Compound	Symmetry	Case	Functional	Remark	Result
rhombohedral KHf<sub>2</sub>Zr<sub>2</sub>N<sub>5</sub>	R-3m	-	DFT (PBEsol)	-	G-modulus 104 GPa; modulus of elasticity in tension 260 GPa
Mg3Rh2Pt2Hg2H	I4/mmm	-	DFT (PBEsol)	-	E<sub>f</sub> -0.4 eV per atom
rhombohedral KHf<sub>2</sub>ZrC<sub>2</sub>O<sub>2</sub>	R-3m	-	r2SCAN meta-GGA	-	incompressibility 159 GPa
half-Heusler ZrIrAs	-	-	r2SCAN meta-GGA	-	mass per unit volume 10.37 g/cc; formation energy ΔE<sub>cp</sub> relative to the most competing phases -44 meV per atom; cohesive energy per atom 6.29 eV per atom
triclinic Mg<sub>4</sub>V<sub>4</sub>SiP<sub>15</sub>O<sub>48</sub>	P1	-	r2SCAN+U	-	G-modulus 46 GPa; modulus of elasticity in tension 113 GPa
HgPt4Te3	Pm	-	r2SCAN meta-GGA	with spin-orbit coupling	formation energy ΔE<sub>cp</sub> relative to the most competing phases 83 meV per atom
tetragonal ZnGa<sub>14</sub>GeN<sub>16</sub>	P-4m2	-	r2SCANh	-	calculated band gap with SOC 1.62 eV; mass per unit volume 6.13 g/cc; formation energy ΔE<sub>cp</sub> relative to the most competing phases 45 meV per atom
tetragonal Sr<sub>2</sub>ScO<sub>3</sub>F	P4/nmm	-	r2SCAN meta-GGA	-	incompressibility 105 GPa
monoclinic AgGaTeS	Cc	-	r2SCAN+rVV10	-	E<sub>f</sub> -0.4 eV per atom
cubic Mg<sub>3</sub>WN<sub>4</sub>	I-43m	interstitial Cu atom (Cu<sub>i</sub>)	r2SCAN, against HSE06's band edges	-	depth ΔE of the deepest defect level from the closer of E<sub>c</sub> and E<sub>v</sub> 0.59 eV
ZrMo2O8	C2/c	-	HSE06 hybrid DFT	-	net spin moment 0.0 μB/atom
AgBe₄VO₇	P6₃mc	-	HSE06 hybrid DFT	-	calculated VBM–CBM gap 2.2 eV
monoclinic Ag<sub>23</sub>CdTcSb<sub>7</sub>O<sub>32</sub>	C2	-	r2SCANh	-	mass per unit volume 7.66 g/cc; formation energy ΔE<sub>cp</sub> relative to the most competing phases 41 meV per atom
monoclinic SrSO<sub>4</sub>	P2<sub>1</sub>/c	-	derived from a search for surface states (r2SCAN)	may differ on a face or cut of like energy	semi-local surface gap normalised to the bulk value, E<sub>g</sub>,surf/E<sub>g</sub>,bulk 94 %
Ca3SiO	Pm-3m	-	r2SCAN meta-GGA	-	E<sub>f</sub> -1.6 eV per atom
W7Mo	R-3m	-	r2SCAN meta-GGA	-	E<sub>f</sub> 0.0 eV per atom